{"formula": "TiSiC2", "sg": "P3m1", "case": "-2% uniaxial strain along [0001]", "xc": "hybrid DFT (HSE06)", "theoretical lowest direct bandgap [eV]": 1.752, "energy relative to the unstrained structure [meV per atom]": 2.252, "tension-positive uniaxial stress [GPa]": -2.757}
{"formula": "ordered Sc0.5Ga0.5N", "sg": "R-3m", "case": "+1% uniaxial strain along [0001]", "xc": "r²SCAN+rVV10", "energy relative to the unstrained structure [meV per atom]": 1.344, "tension-positive uniaxial stress [GPa]": 4.209}
{"formula": "Y2TiMoO8", "sg": "I-4", "xc": "hybrid DFT (HSE06)", "ΔHf [eV/atom]": -3.09}
{"formula": "Rb2Na2ZrS3Se", "sg": "P1", "xc": "hybrid DFT (HSE06)", "theoretical band gap Eg [eV]": 3.80}
{"formula": "Zr6NiGa2", "sg": "P-62m", "case": "at 6 GPa", "xc": "hybrid DFT (HSE06)", "remark": "without LO-TO splitting", "top zone-centre optical mode [cm⁻¹]": 239}
{"formula": "InGa2As3", "sg": "Pmm2", "xc": "DFT (r2SCAN)", "average volume per atom [Å³ per atom]": 24.6}
{"formula": "ZrAgCd2", "sg": "P4/mmm", "xc": "MACE-MPA-0 (machine-learned potential)", "remark": "without LO-TO splitting", "top zone-centre optical mode [cm⁻¹]": 148}
{"formula": "NbAgCo4", "sg": "F-43m", "case": "on the lattice of NbAgCu4", "xc": "DFT (PBEsol)", "DOS near EF (about ±0.2 eV) [states/eV per atom]": 1.476, "spin polarisation in the vicinity of the Fermi level [%]": -61.06, "highest spin magnetic moment among all atomic sites [μ_B]": 1.193}